Simulation summary

Task: estimate the rev-vdW-DF2 result for cyclo[CH(O)CHCH<sub>2</sub>CH<sub>2</sub>CHCH](ads) + O(ads) → cyclo[CH(O)CHCH<sub>2</sub>CHCHCH](ads) + OH(ads) on Ir(211) (remark: not checked against measurements).
Answer: reaction energy (each species adsorbed separately) -0.47 eV

Q: What does HSE06 give for Pb on Zn's site in ZnInGaO4 [R3m] (with the pure elements as reservoirs) (remark: not checked against measurements)?
A: The formation energy with Fermi level in mid gap is 1.53 eV, the most stable charge with Fermi level in mid gap is 2 e, the formation energy with Fermi level at valence band top (charge +2) is -1.50 eV, the formation energy with Fermi level at valence band top (charge +1) is 0.53 eV and the formation energy with Fermi level at valence band top (charge 0) is 2.75 eV.

Task: estimate the r2SCAN result for tantalum nitride [Fm-3m, no. 225] (under uniaxial tension along [110], all other stress components relaxed) (remark: in r2SCAN the structure is unstable, or nearly so, even before it's strained).
Answer: transverse strain (along [001], at 1% tensile strain) 0.0 %, transverse strain (along [001], at 2.5% tensile strain) -0.1 %, transverse strain (along [001], at 5% tensile strain) -0.5 %, transverse strain (along [001], at 6.2% tensile strain) -0.6 %, transverse strain (along [001], at 6.9% tensile strain) -0.7 % and transverse strain (along [001], at 7.2% tensile strain) -0.7 %

Q: What does B2GP-PLYP-D3(BJ)//ωB97X-D3(BJ) give for the gas-phase dissociative ionization e⁻ + Pt(MeCp) → Pt⁺ + MeCp + 2 e⁻ (remark: not checked against measurements)?
A: The thermochemical threshold energy at 0 K is 11.71 eV.

Q: What does r²SCAN+rVV10 give for a short-circuited Ta(111)/wurtzite Al<sub>0.67</sub>Sc<sub>0.33</sub>N(0001)/Ta(111) capacitor (8 cation planes thick, ordered alloy with zigzag chains of the rarer cation, bcc Ta strained to fit the film, single domain, at the interface that the polarization points toward) (remark: not checked against measurements; the electrode is strained by up to 5.3%; an electrode reconstructed; an interface reacted)?
A: The distance from the film's outermost cations to the electrode's first plane is 2.01 Å, the buckling of the electrode's first plane is 0.37 Å, the Bader charge of the nearer half of the electrode is 0.49 e/nm², the mean Bader charge of the film's outermost N is -2.19 e and the greatest height of the film's N beyond its outermost cations is 1.83 Å.

Task: estimate the harmonic transition-state theory on optB88-vdW//rev-vdW-DF2 result for the reaction Mo((CH3)3CN)2Cl2* + Zn(C2H5)* → Mo((CH3)3CN)2Cl* + Zn(C2H5)Cl* on Mo(110) (remark: the same calculation in rev-vdW-DF2 missed its lab check on barriers; the barrier may be far too high, as the path may not begin at the reactant's lowest pose; only an estimate, as no saddle converged; a reactant or product has no intact minimum).
Answer: log10 of the forward rate constant in s⁻¹ (200 °C, per site at unit coverages) 3.6, log10 of the forward rate constant in s⁻¹ (300 °C, per site at unit coverages) 5.0 and log10 of the forward rate constant in s⁻¹ (400 °C, per site at unit coverages) 6.0

Q: What does r²SCAN molecular dynamics give for the recoil ejection of O from the surface of α-cristobalite SiO<sub>2</sub>(101) with 4.9 × 10¹⁴ F atoms/cm² (kick 25° from the outward normal at a random open azimuth to the O atom, which has 2 O-Si bonds to the surface and lies 1.42 Å below the highest atom, 1.63 nm² cell at 0 K, one trajectory after a recoil of 14.03 eV)?
A: The rise of the O (at 57.24 fs) is 3.52 Å.

Task: estimate the PBE0-D3(BJ)//ωB97X-D3(BJ) result for the gas-phase dissociative electron attachment e⁻ + In(hfac) → In⁻ + hfac (hfac: hexafluoroacetylacetonato) (remark: not checked against measurements; an atom's spin-orbit lowering may be too small).
Answer: thermochemical threshold energy at 0 K 3.82 eV

Q: What does RPBE at r²SCAN's lattice give for C on Si's site in 4H-SiC [P63mc] (4H polytype, charge 0, C3v symmetry, local vibrational mode: the 3rd highest of 3, mainly a stretch of C-C, in a phonon gap) (remark: its lab check passed, but had no case like this)?
A: The harmonic wavenumber is 696 cm-1.

Task: estimate the HSE06 result for an Os atom occupying an Al lattice site in α-alumina (M<sub>tot</sub> = 1 μ_B at q = -4, M<sub>tot</sub> = 2 μ_B at q = -5, metastable state at q = -4) (remark: one charge is never the lowest (negative U); the same atoms are lower as another defect; a lower electronic state was found; an unsure charge correction; such barriers missed their lab check, and real ones can be far lower).
Answer: classical capture barrier from the configuration-coordinate curves (electron capture at charge -4) 0.04 eV and Marcus capture barrier (electron capture at charge -4) 0.02 eV

Task: estimate the HISS result for H_O (one H on an O site) in amorphous In-Ga-Zn oxide with In:Ga:Zn = 1:4:1 (sample size 24 (sites that can act as electron traps), Fermi level at E<sub>C</sub>) (remark: a learned potential made the glass; not checked against measurements).
Answer: share of sites whose stable charge is +1 67 % and share of sites whose stable charge is -1 33 %

Task: estimate the RPBE//rev-vdW-DF2 result for the elementary step *Al(Me-amd)I2 → *Al(Me-amd)I + *I on NiAl(110) (Al/Ni-terminated) (Me-amd: N,N'-dimethylacetamidinate) (remark: an earlier saddle may be higher; the reactant is unbound in this method, so this means little; the top lies below the separated reactants or products).
Answer: activation barrier from the adsorbed reactant -0.34 eV

Task: estimate the rev-vdW-DF2 result for the H-transfer step from adsorbed CH<sub>3</sub>CHC(C)O to the Ru(10-15) surface, CH<sub>3</sub>CHC(C)O* → CH<sub>2</sub>CHC(C)O* + H* (remark: not checked against measurements).
Answer: reaction energy (each species adsorbed separately) -0.27 eV

Task: estimate the rev-vdW-DF2 result for the reaction Al(C2H5)* → Al* + C2H5* on Al/Ir-terminated IrAl(110) (remark: this method puts whole depositions too far uphill).
Answer: reaction energy (each species adsorbed separately) 0.70 eV

Task: estimate the DD-PBE0 on HSE06 geometries result for N on O's site in HfSiO4 [I41/amd] (charge +3, spin 1, about C1 symmetry, nucleus: O with 1 Si at 1.63 Å and 2 Hf at 2.14 to 2.26 Å, 2.5 Å from the atom with the most spin) (remark: this charge is never the stable one; a lower, rearranged state exists).
Answer: isotropic ¹⁷O hyperfine coupling a -9.09 MHz, axial ¹⁷O hyperfine coupling b (A∥ = a + 2b) -4.87 MHz, quadrupole coupling eQVzz/h of ¹⁷O -2.68 MHz and net spin on the atom (in its Voronoi cell) 0.052 electrons

Task: estimate the RPBE//rev-vdW-DF2 result for cyclo[CCHCHCHCH]* → cyclo[CCCHCHCH]* + H* on Si-terminated PtSi(011) (b < a < c).
Answer: activation barrier from the adsorbed reactant 1.26 eV

Q: What does r²SCAN+rVV10 give for Hf<sub>0.5</sub>Zr<sub>0.5</sub>O<sub>2</sub>:Ge (Pca2₁, Ge on 6.25% of cation sites) (fully relaxed, one Hf<sub>15</sub>Zr<sub>15</sub>Ge<sub>2</sub>O<sub>64</sub> special quasirandom structure (SQS), single-domain, x_1 along the long axis and x_3 along P, with P referenced to fluorite) (remark: not checked against measurements; uncertain, as one strain is very soft)?
A: The piezoelectric constant d33 is -2.3 pm/V, the piezoelectric constant d31 is -6.4 pm/V, the piezoelectric constant d32 is -2.0 pm/V, the piezoelectric constant d15 is -6.5 pm/V and the piezoelectric constant d24 is 10.1 pm/V.

Q: What does r²SCAN+rVV10 give for (In, Lu)-codoped w-AlN with In on 4.17% and Lu on 4.17% of cation sites (zero stress, one Al<sub>44</sub>In<sub>2</sub>Lu<sub>2</sub>N<sub>48</sub> special quasirandom structure (SQS))?
A: The static permittivity perpendicular to c (at fixed strain) is 8.13 and the static permittivity along c (at fixed strain) is 9.67.

Task: estimate the HSE06 on r²SCAN geometries result for a metal with a share of the trapped electrons at an O vacancy (charge 0) in amorphous InGaZnO_x (In/Ga/Zn molar ratio 4/2/3) (remark: such values missed their lab check, which had only other elements; a learned potential made the glass; some sites may ionize in a larger cell; some sites include a lasting rearrangement of the glass).
Answer: size of the quadrupole coupling C_Q of ¹¹⁵In (mean over the 7 sites where it's bonded to 5 O) 180 MHz

Q: What does a collision-limit estimate on CCSD(T)//PBE0-D3(BJ) with Lindemann falloff give for the gas-phase reaction N2H4 → 2 NH2 (remark: not checked against measurements)?
A: The log10 of an upper bound on the rate constant in s⁻¹ (300 °C, in 100 Pa of N2) is -10.7.

Task: estimate the r²SCAN+rVV10 result for monoclinic (P21/c) ZrO2 with Yb on 6.25% of the cation sites and compensating vacancies on 1.56% of the O sites (stress-free, one quasi-random Zr30Yb2O63 cell) (remark: not checked against measurements).
Answer: energy relative to the polar Pca21 phase -28.5 meV per formula unit

Q: What does B2GP-PLYP-D3(BJ)//ωB97X-D3(BJ) give for the gas-phase ion-pair formation e⁻ + HfCl(NH2) → Hf(NH2)⁺ + Cl⁻ + e⁻ (remark: not checked against measurements; the spin-orbit correction may lower a closed shell slightly too much)?
A: The thermochemical threshold energy at 0 K is 8.02 eV.

Task: estimate the RPBE on PBEsol geometries result for interstitial oxygen atom at the 1/2⟨110⟩ edge dislocation in copper [Fm-3m, no. 225] (slip vector 1/2⟨110⟩ on (111), line sense along ⟨112⟩, one defect per 8.7 Å of dislocation length) (remark: the same calculation in r2SCAN missed its lab check).
Answer: binding energy to the dislocation (positive if they attract) 0.49 eV

Q: What does r²SCAN-D4//ωB97X-D3(BJ) give for the vapor-phase ligand metathesis of ZrF<sub>4</sub> with SiH<sub>2</sub>Cl<sub>2</sub> giving ZrClF<sub>3</sub> and SiH<sub>2</sub>ClF (remark: not checked against measurements)?
A: The activation enthalpy at 298 K (from separated reactants, singlet path) is 28.3 kJ/mol.

Q: What does HSE06 ΔSCF give for a Si atom (bonded to 3 C at 1.84 to 1.86 Å; 2.1 Å from the defect's centre; 5.8 Å into the 4H-SiC from the interface at the Si face (0001) of 4H-SiC) at a C vacancy with 3 N in place of 3 Si beside it (charge +2; spin moment 1 μB; 3.7 Å into the 4H-SiC from the interface at the Si face (0001) of 4H-SiC) in a stack of SiO<sub>2</sub>/4H-SiC stack with (0001) and (000-1) interfaces (remark: atoms' shifts narrowly missed their lab check; one small model of the interface; the mean of any spin-split line; includes a wider rearrangement of the stack; atoms move off their sites; the frozen core made Si's shifts 12% too large in test molecules)?
A: The core-level Si 2p binding-energy shift (relative to the mean line inside the 4H-SiC without the defect) is 0.32 eV.

Task: estimate the r2SCAN result for Ga_Al point defect close to the interface of amorphous Al<sub>2</sub>O<sub>3</sub> on amorphous InGaZnO<sub>4</sub> (5.1 Å into the amorphous Al2O3 from interface 1, at a site bonded to 5 O, Fermi level at the VBM of amorphous InGaZnO4, against α-Ga and fcc Al) (remark: one site in one model; not checked against measurements).
Answer: formation energy (charge 0) 3.22 eV

Q: What does HSE06-D3(BJ)//r²SCAN+rVV10 give for the reaction Ni(CO)* + 2 Cl* → Ni vacancy + NiCl2(CO)(g) at a top Ni atom (originally bonded to 5 Cl) on (10-14)-oriented NiCl<sub>2</sub> surface (simulation cell with a 1.44 nm² cross-section parallel to the surface) (remark: not checked against measurements; another spin state is close in energy)?
A: The desorption energy of the etch product is 3.26 eV.

Q: What does rev-vdW-DF2 give for the band of the torsion of OH bonded to Si (mixed with the bend of NH bonded to two Si; 3 modes per cell) on β-Si<sub>3</sub>N<sub>4</sub>(0001) surface terminated with 6.0 OH and 6.0 NH per nm² (cell covering 1.5 square nanometres) (remark: not checked against measurements; less sure, as it couples to atoms that were held)?
A: The infrared intensity (per cell, field normal to the surface) is 220 km/mol.

Q: What does r2SCAN give for the vacancy-H pair (Vac<sub>O</sub>–H<sub>i</sub>) in bixbyite indium oxide [Ia-3, no. 206] (charge +1, C1 symmetry, atom: the defect's H, with 4 In as neighbours) (remark: the H fills the vacancy)?
A: The single-atom (Einstein) wavenumber (stiffest axis, with all other atoms held) is 1047 cm-1, the single-atom (Einstein) wavenumber (middle axis, with all other atoms held) is 765 cm-1 and the single-atom (Einstein) wavenumber (softest axis, with all other atoms held) is 602 cm-1.

Q: What does DD-RSH-CAM give for substitutional Te in germanium-I (remark: an unsure finite-size correction; a charge may not be stable; this method missed its lab check on levels)?
A: The emission width at 300 K (hole capture at charge +1) is 0.20 eV.

Q: What does PBEsol on HSE06 geometries give for the Al-Ni pair (Al<sub>Si</sub>–Ni<sub>i</sub>) in diamond cubic silicon [Fd-3m, no. 227] (charge 0, spin 1/2, about Cs symmetry, nucleus: Si with 4 Si at 2.34 to 2.36 Å, 4.48 Å from the atom with the most spin, mean of 2 alike)?
A: The net spin on the atom (in its Voronoi cell) is 0.020 electrons.

Q: What does LDA give for polar orthorhombic (Pca21) HfO2 with Er on 6.25% of the cation sites and compensating vacancies on 1.56% of the O sites ((111) film at -2% biaxial strain, one quasi-random Hf30Er2O63 cell) (remark: not checked against measurements)?
A: The mean static permittivity (at fixed strain) is 20.3, the static permittivity normal to the film (at fixed strain) is 21.1, the mean optical permittivity is 5.11, the static permittivity along the long axis a (at fixed strain) is 18.0, the static permittivity along b (at fixed strain) is 21.7 and the static permittivity along the polar axis c (at fixed strain) is 21.2.